First-principles data

Within rev-vdW-DF2, B2NP (P-6m2, no. 187) is found to have a density of 2.269 g/cm³, a mean distance to the nearest neighbour of 1.687 Å, a lattice constant a of 2.921 Å, a lattice constant c of 6.594 Å and a mean distance from the P site to its 3 nearest neighbours of 1.687 Å. NaLaRu2O6 (P4/mmm) was studied in MACE-MPA-0 (machine-learned potential), where its lowest optical phonon at the zone centre (negative if imaginary) equals 10.08 cm⁻¹. Within PBE+U, V4Ag3LiO12 (Cm, no. 8) is found to have a largest spin moment on one atom of 0.000 μB. Within GGA-PBE, BVC2 (P3m1) is found to have a formation energy of 0.40 eV/atom. Within GGA-PBE, GeSiO4 (C2) (+1.5% biaxial strain in the (001) plane) is found to have an energy relative to the unstrained cell of 1.377 meV/atom and a mean in-plane stress, positive in tension of 1.010 GPa. Co3Cu4 (R-3m) (+2% biaxial strain in the (0001) plane) was studied in MEAM (force field), where its volume equals 11.9 Å³/atom. Cr2Cs3O2F7 (C2/c, no. 15) was studied in PBE+U, where its lattice constant a equals 6.422 Å, its lattice constant b equals 11.11 Å, its lattice constant c equals 15.33 Å and its β of the conventional cell equals 90.60 °. Within r²SCAN, Bi2Mg (Cmcm, no. 63) is found to have a volume of 28.5 Å³/atom. Within PET-OMat-S (machine-learned potential), NiS (P4_2/mmc, no. 131) (at the lattice parameters of PtS) is found to have a bulk modulus of 42 GPa. As measured, unstrained NiS (NiAs type, P63/mmc) has a bulk modulus of 156 GPa (diamond-anvil powder XRD). Zn4InScO7 (P63/mmc) (+2% biaxial strain in the (0001) plane) was studied in CHGNet 0.3.0 (machine-learned potential), where its volume equals 13.1 Å³/atom. Ge3Si (P3m1, no. 156) was studied in r²SCAN, where its formation energy equals 0.03 eV/atom. Within GGA-PBEsol, ZnCdSSe (P3m1, no. 156) is found to have a volume of 23.5 Å³/atom. Within PET-OMat-S (machine-learned potential), NiPtGeSi (P2_1, no. 4) is found to have a volume of 14.4 Å³/atom. Within HSE06@PBE, chalcopyrite MgSiP2 (I-42d) is found to have a calculated smallest direct gap of 2.033 eV. Experiment gives it a band gap of 2.03 eV (chalcopyrite, 298 K, pseudodirect, E perpendicular to c, photoconductivity). VSnPtSe6 (P3m1) was studied in HSEsol, where its calculated band gap equals 0.00 eV. AuSbAsCl (P3m1, no. 156) was studied in DFT-LDA (remark: doubtful: it includes the strain energy of another functional's geometry), where its formation energy equals -0.03 eV/atom.